With RPBE//r²SCAN+rVV10, we obtain for the reaction Br* + H* → HBr(g) (recombinative desorption) at two neighbouring rebonded atoms at a step's foot (Si-Br and Ge-H) on otherwise uncovered (2×1) Si(001) with SB steps in the rebonded configuration (4.73 nm² supercell) (remark: r2SCAN+rVV10 missed its lab check on barriers; a structure isn't fully relaxed; no saddle was found; the steps were kept buckled, though a level form with spins is lower in some methods) an activation barrier of 1.98 eV.

Calculations on the reaction O-H* + Ru(chd)(CO)3 → O-Ru(CO)3(chd·H)* (Ru(chd)(CO)3 = tricarbonyl(1,3-cyclohexadiene)ruthenium) on β-Si3N4(0001) surface with OH and NH densities of 6.0 and 6.0 nm⁻², respectively (surface cell area 1.50 nm²) with HSE06-D3(BJ)//r²SCAN+rVV10 (remark: r2SCAN+rVV10 missed its lab check on barriers; a lower path may exist; the slab has a lower form) yield an activation barrier from the adsorbed state of 1.28 eV and a TS energy relative to separated reactants of 0.60 eV.